{"formula": "SmFe3(BO3)4", "sg": "R32", "case": "(11-23) surface, ending in O (out of BO) over half a plane of B, Sm, half a plane of O, O, O, half a plane of Fe, BO, 2 O, half a plane of O and Fe, from the bulk band edges", "xc": "r2SCAN+U", "remark": "4f levels left out", "EA [eV]": 4.29}
{"formula": "FeNb₂S₆", "sg": "C2/m", "xc": "r2SCAN+rVV10", "exfoliation energy [meV/Å^2]": 21.9, "exfoliation energy E_exf [meV per atom]": 71, "single-layer electronic density of states at the Fermi energy [per eV per atom]": 0.18, "band overlap energy of an isolated layer [eV]": 0.61, "single-layer work function Φ [eV]": 5.60}
{"formula": "C₄H₅CuN₂S₃", "sg": "P2₁/c", "xc": "r2SCAN+rVV10", "interlayer distance in the bulk crystal [Å]": 9.84, "d_min (interlayer, atom to atom) [Å]": 2.45}
{"formula": "GeS₂ (germanium disulfide)", "sg": "P4₂/nmc", "case": "substitutional Cl on the S site (ClS), at the chemical potential limit most favorable to the defect", "xc": "r2SCAN+rVV10 with HSE06 band edges", "energy of formation for net charge +1 with the electron chemical potential at the VBM [eV]": -0.03, "energy of formation for net charge 0 with the electron chemical potential at the VBM [eV]": 1.30, "energy of formation for net charge -1 with the electron chemical potential at the VBM [eV]": 2.93}
{"formula": "Sn0.758Ti0.242Se2", "sg": "P-3m1", "case": "random alloy", "xc": "r2SCAN+rVV10", "⟨dNN(Sn–Se)⟩ [Å]": 2.71, "⟨dNN(Ti–Se)⟩ [Å]": 2.60}
{"formula": "corundum (aluminum oxide)", "case": "vacancy–Mg defect pair (VAl–MgAl)", "xc": "PBE0", "remark": "Mg_Al–v_Al(0) can rearrange into a lower defect; Mg_Al–v_Al can rearrange into a lower defect", "charge-state transition level (0/-) referenced to the VBM [eV]": 1.91}
{"formula": "monoclinic hafnia", "case": "Ti–vacancy pair moving on the Hf sublattice, charge state -4", "xc": "RPA+ on HSE06's orbitals", "remark": "this method missed its lab check", "migration barrier along [0 0 1] [eV]": 2.47}
{"formula": "AlB2-type VB2", "sg": "P6/mmm", "case": "neutral V vacancy, V-rich", "xc": "r²SCAN", "E_form [eV]": 2.12}
{"formula": "GaNi₂SbTi₂", "sg": "I4̄2d", "case": "H in an interstitial position (Hᵢ)", "xc": "r2SCAN with HSE06 band edges", "charge-state transition level (+/0) referenced to the VBM [eV]": 0.70, "charge-state transition level (+/0) under the CBM [eV]": 0.02}
{"formula": "MgO (magnesium oxide)", "case": "vacancy–Sc defect pair (VO–ScMg)", "xc": "HSE", "defect magnetic moment μ in the q = +3 state [μB]": 0, "defect magnetic moment μ in the q = +2 state [μB]": 1, "defect magnetic moment μ in the q = +1 state [μB]": 0, "defect magnetic moment μ in the q = 0 state [μB]": 1}
{"formula": "Sn3TeSe8", "sg": "R-3m", "case": "interstitial Sn, in the growth that favours it most", "xc": "r2SCAN+rVV10 with HSE06 band edges", "remark": "further charges may be stable", "energy of formation for net charge +2 with the electron chemical potential at the VBM [eV]": 0.59, "energy of formation for net charge +1 with the electron chemical potential at the VBM [eV]": 0.84, "energy of formation for net charge 0 with the electron chemical potential at the VBM [eV]": 1.14}
{"formula": "BaCa(CO₃)₂ (barium calcium carbonate)", "sg": "P2₁/m", "case": "(100)-oriented surface, outermost layer O, subsurface 2 O, from the bulk band edges", "xc": "r²SCAN", "EA [eV]": 0.74}
{"formula": "Bi₂GeO₅", "sg": "Cmc2₁", "case": "substitutional N on the O site (NO), 4a site at (0, 0.42, 0.77)", "xc": "r2SCAN with HSE06 band edges", "number of unpaired electrons in the +1 charge state": 0.00, "number of unpaired electrons in the 0 charge state": 1, "number of unpaired electrons in the -1 charge state": 0.00}
{"formula": "CuIn3P2Te2", "sg": "P-4m2", "case": "(114) surface, ending in CuIn3P2Te2 over CuIn3P2Te2", "xc": "r2SCAN+rVV10", "P surface-atom displacement along the outward normal, referenced to the slab center [Å]": 0.14, "Cu surface-atom displacement along the outward normal, referenced to the slab center [Å]": -0.53}
{"formula": "KBaPO₄ (potassium barium phosphate)", "sg": "Pnma", "case": "(100)-oriented surface, outermost layer Ba, subsurface O, from the bulk band edges", "xc": "HSE", "EA [eV]": -1.88}
{"formula": "B8 barium oxide", "case": "Ba vacancy defect (VBa), at the chemical potential limit most favorable to the defect", "xc": "r2SCAN with HSE06 band edges", "energy of formation for net charge 0 with the electron chemical potential at the VBM [eV]": 3.10, "energy of formation for net charge -1 with the electron chemical potential at the VBM [eV]": 3.36, "energy of formation for net charge -2 with the electron chemical potential at the VBM [eV]": 4.08}
{"formula": "MnB₄O₇ (manganese tetraborate)", "sg": "Cmcm", "case": "(010)-oriented surface, outermost layer O, subsurface 2 B, Mn, 4 O and 2 O", "xc": "r2SCAN+U", "O surface-atom displacement along the outward normal, referenced to the slab center [Å]": -0.18}
{"formula": "Au₂Si₂Tb", "sg": "I4/mmm", "case": "(001)-oriented surface, outermost layer a half layer of Au, subsurface Si", "xc": "r²SCAN", "WF [eV]": 4.36}
{"formula": "ZnSeO₃ (zinc selenite)", "sg": "Pnma", "case": "H in an interstitial position (Hᵢ)", "xc": "r2SCAN with HSE06 band edges", "number of unpaired electrons in the +1 charge state": 0.00, "number of unpaired electrons in the 0 charge state": 1, "number of unpaired electrons in the -1 charge state": 0.00}
{"formula": "Cd₄S₃Se", "sg": "Pmn2₁", "case": "substitutional In on the Cd site (InCd), 4b site (0.24, 0.66, 0.98)", "xc": "r2SCAN+rVV10 with HSE06 band edges", "charge-state transition level (+/0) referenced to the VBM [eV]": 2.02, "charge-state transition level (+/0) under the CBM [eV]": 0.03}
{"formula": "Sb₁.₅Ta₀.₅O₅", "sg": "C2/c", "case": "random-alloy phase", "xc": "r²SCAN", "mixing energy per atom (ΔE_mix) [meV per atom]": -8.9, "ΔH_mix/[x(1 − x)] [eV per shared site]": -0.166, "calculated density [g cm⁻³]": 7.20, "departure of the cell volume from Vegard's law (positive if larger) [%]": 0.0}
{"formula": "Pt₀.₅₀₈Co₀.₄₉₂", "sg": "Fm3̄m", "case": "random-alloy phase", "xc": "r²SCAN", "formation energy [eV atom⁻¹]": -0.08}
{"formula": "GaAs", "case": "H migration by the interstitial mechanism, zinc-blende, charge +1", "xc": "CCSD(T) embedded in RPA+", "remark": "The region's orbitals weren't clearly set apart from the rest in both structures, so the two regions may not be alike", "3D migration barrier [eV]": 0.72}
{"formula": "Cd₄MgSe₅", "sg": "I4̄", "case": "Se vacancy defect (VSe), on the 2c site with fractional coordinates (0, 0.5, 0.25)", "xc": "r2SCAN+rVV10 with HSE06 band edges", "remark": "further charges may be stable", "charge-state transition level (2+/0) referenced to the VBM [eV]": 1.08, "charge-state transition level (2+/0) under the CBM [eV]": 0.86}